DFT results

## rhombohedral HfS2 (hafnium sulfide) in No. 166, +0.5% [0001] uniaxial strain
DFT-LDA results
energy relative to the unstrained cell: -0.082 meV/atom
uniaxial stress, positive in tension: 0.172 GPa

## rhombohedral Sc2SiGeSe6 in No. 146, -4.5% biaxial (0001) strain at constant perpendicular cell length
MACE-MPA-0+D3(BJ) (machine-learned potential) results
energy relative to the unstrained cell: 40.72 meV/atom
mean in-plane stress, positive in tension: -6.946 GPa

## orthorhombic In3AlP3As in No. 38, ε_biax = +2.4% in the (010) plane
DFT (PBEsol) results
energy relative to the unstrained cell: 11.54 meV/atom
mean in-plane stress, positive in tension: 3.059 GPa

## tetragonal Ga2AlNP2 in No. 119, -1.5% [001] uniaxial strain
r2SCAN meta-GGA results
energy relative to the unstrained cell: 1.358 meV/atom
uniaxial stress, positive in tension: -1.641 GPa

## monoclinic YPb2SbO6 in No. 12, applied [001]–[010] shear of +3%
DFT (PBEsol) results
energy relative to the unstrained cell: 2.581 meV/atom
shear stress: 1.956 GPa

## rhombohedral Mg2Cd3SSe4 in No. 160, ε_biax = -1.5% in the (0001) plane
PET-MAD-S 1.6 (machine-learned potential) results
energy relative to the unstrained cell: 3.393 meV/atom
mean in-plane stress, positive in tension: -1.350 GPa

## tetragonal AcSBr in No. 129, +1.2% [001] uniaxial strain
r2SCAN meta-GGA results
energy relative to the unstrained cell: 1.093 meV/atom
uniaxial stress, positive in tension: 0.904 GPa

## AgHg2BSe4 in I-4, +1.6% biaxial strain in the (001) plane
r2SCAN meta-GGA results
energy relative to the unstrained cell: 2.128 meV/atom
mean in-plane stress, positive in tension: 0.864 GPa